orthorhombic CrCS (Pmn21), (100) face, 7.2 Å thick film; r²SCAN (remark: doubtful: it includes the strain energy of another functional's geometry); surface energy per unit area: 0.71 J/m^2
rutile TiO2 (P42/mnm), (110) surface, 6.5 Å film; LDA; surface energy per unit area: 0.69 J/m^2 [measured: TiO2 (rutile, P42/mnm): mean surface energy = 2.2 J/m² (calorimetry)]
orthorhombic VIrO4 (Cmmm), (100) face, 12.6 Å thick film; PET-OMAD-S (machine-learned potential); surface energy per unit area: 1.15 J/m^2
rhombohedral GaAlAs2 (R3m), (11-20) face, 8.0 Å thick film; SevenNet-l3i5 (machine-learned potential); surface energy per unit area: 0.61 J/m^2
w-boron nitride (P63mc), (11-20) face, 6.4 Å thick film; GGA-PBE (remark: doubtful: it includes the strain energy of another functional's geometry); surface energy per unit area: 2.45 J/m^2
tetragonal MgIn (P4/mmm), (110) face, 11.6 Å thick film; LDA; surface energy per unit area: 0.68 J/m^2
orthorhombic TiGeO4 (Cmmm), (100) face, 9.6 Å thick film; MACE-MPA-0 (machine-learned potential); surface energy per unit area: 0.64 J/m^2
Ag (Fm-3m), (111) surface, 4.8 Å film; GGA-PBEsol (remark: doubtful: it includes the strain energy of another functional's geometry); surface energy per unit area: 0.99 J/m^2 [measured: Ag (Fm-3m): mean surface energy = 1.13 J/m² (solid-vapor)]
Ba2N (R-3m), (11-20) surface, 4.0 Å film; GGA-PBE; surface energy per unit area: 0.15 J/m^2
alpha-moly disilicide, (001) face, 11.7 Å thick film; GGA-PBEsol; surface energy per unit area: 2.63 J/m^2
zinc-blende cadmium(II) sulfide (F-43m), (110) face, 8.2 Å thick film; SCAN (remark: doubtful: it includes the strain energy of another functional's geometry); surface energy per unit area: 0.46 J/m^2
monoclinic CoNbO4 (C2/m), (100) face, 17.3 Å thick film; PBEsol+U (remark: doubtful: it includes the strain energy of another functional's geometry); surface energy per unit area: 1.42 J/m^2
cubic Au3Zn (Pm-3m), (111) face, 11.6 Å thick film; SevenNet-l3i5 (machine-learned potential); surface energy per unit area: 0.63 J/m^2
orthorhombic TaWMoSi6 (Fmm2), (100) face, 6.8 Å thick film; r²SCAN; surface energy per unit area: 2.31 J/m^2
cubic nickel disilicide (NiSi2) (Fm-3m), (111) face, 12.6 Å thick film; GGA-PBEsol (remark: doubtful: it includes the strain energy of another functional's geometry); surface energy per unit area: 1.21 J/m^2
cubic TiCoBi (F-43m), (110) face, 8.4 Å thick film; LAK (remark: doubtful: it includes the strain energy of another functional's geometry); surface energy per unit area: 1.28 J/m^2
tetragonal CaPd2As2 (I4/mmm), (100) face, 8.6 Å thick film; r²SCAN; surface energy per unit area: 0.88 J/m^2
hexagonal NiAg (P-6m2), (11-20) face, 9.6 Å thick film; PET-OMat-S (machine-learned potential); surface energy per unit area: 1.02 J/m^2
Ta3Ge4Si2 (C2), (001) surface, 13.4 Å film; r²SCAN (remark: doubtful: it includes the strain energy of another functional's geometry); surface energy per unit area: 2.14 J/m^2
gallium(III) phosphide (GaP), (110) face, 3.9 Å thick film; LDA; surface energy per unit area: 0.81 J/m^2 [measured: surface energy = 1.9 J/m² (zinc-blende, (110) face)]
tetragonal indium monobismuthide (InBi) (P4/nmm), (100) face, 7.3 Å thick film; SevenNet-l3i5 (machine-learned potential); surface energy per unit area: 0.34 J/m^2
aluminium antimonide (AlSb), (110) face, 4.4 Å thick film; r²SCAN+rVV10 (remark: doubtful: it includes the strain energy of another functional's geometry); surface energy per unit area: 0.63 J/m^2
tetragonal Hf5CN4 (I4/m), (001) face, 9.1 Å thick film; GGA-PBE; surface energy per unit area: 1.54 J/m^2
TiNiCu (I4mm), (110) surface, 8.7 Å film; GGA-PBE (remark: doubtful: it includes the strain energy of another functional's geometry); surface energy per unit area: 1.92 J/m^2